Calculated properties

With r2SCAN+rVV10, we obtain for Pb2 Pd3 Se2 (space group R-3m) a share of sunlight that a flat surface absorbs of 50 %, a plasmonic quality −ε1/ε2 at 1064 nm of 0.00, a reflectance at 1064 nm of 51 %, a transmittance of daylight through a film 10 nm thick of 25 %, a contrast of the reflectance between polarisations at 1064 nm of 3 points and a ratio of the second-greatest to the greatest of the three principal plasma energies of 0.95.

Calculations on Cu4 I2 S1 (space group P-3m1) with r2SCAN+D4 yield a density-of-states mass of the electrons of 0.16 mₑ, an electrons' least distance to the next band, among the states near their edge of 2.00 eV, an electron mass in the lightest direction of 0.11 mₑ, an electron mass in the heaviest direction of 0.49 mₑ, an electrons' distance to the next band at their edge of 2.06 eV and a density-of-states mass of the holes of 2.13 mₑ.

Calculations on Li1 Mg1 Rh3 Zn1 (space group P-6) with PBE yield a formation energy of -0.29 eV per atom.

Calculations on cuprostibite (dicopper antimonide) with r2SCAN yield a density of 8.53 g/cm³, an energy above competing phases of 31 meV/atom, a cohesive energy of 3.41 eV/atom and a states at Fermi level of 0.27 per eV per atom. In experiments on Cu2Sb (P4/nmm), the density is 8.42 g/cm³ (cuprostibite, calculated from cell, natural mineral, X-ray).